Within rSCAN, a (111)-oriented alpha′-Ag3In surface (9.6 Å film) (remark: doubtful: it includes the strain energy of another functional's geometry) is found to have a surface energy of 0.71 J/m².
a (101)-oriented Au8Al surface (I4/mmm) (7.2 Å film) was studied in LDA (remark: doubtful: it includes the strain energy of another functional's geometry), where its surface energy equals 1.60 J/m².